- Ba2Ga6O11 in Pnnm: r2SCAN electrons per atom (filled shells, Ba 5p) 5.9, band centre from the valence band top (filled shells, Ba 5p) -10.42 eV, electrons per atom (filled shells, Ga 4s) 0.5, band centre from the valence band top (filled shells, Ga 4s) -5.43 eV, electrons per atom (filled shells, Ga 4p) 0.8, band centre from the valence band top (filled shells, Ga 4p) -3.18 eV
- LaNi2RuGa4 in R-3m: r2SCAN interband ε2 (3 eV) 11, interband ε2 (5 eV) 9.4
- monoclinic Ag$_2$CuMgF$_6$ in P2$_1$/c, No. 14: r2SCAN energy of formation -2.16 eV per atom
- YNb2O6 in C2/m: r2SCAN states at the Fermi level 0.17 per eV per atom
- monoclinic Sr$_3$Pt$_2$In$_3$ in C2/m, No. 12: r2SCAN absorption of a small sphere in water (400 to 700 nm) 31 μm²/μm³, absorption of a small sphere in water (700 to 1350 nm) 5.6 μm²/μm³
- orthorhombic Sc$_6$RhGa$_5$ in Cmmm, No. 65: r2SCAN permittivity at 633 nm (ε1) 0.91, permittivity at 633 nm (ε2) 21
- monoclinic Sc$_2$Hf in Cm, No. 8: r2SCAN computed band gap 0.00 eV
- monoclinic SrPt$_2$GaSn in P2$_1$/m, No. 11: r2SCAN (remark: elastically unstable) elastic constant (C46) -8.2 GPa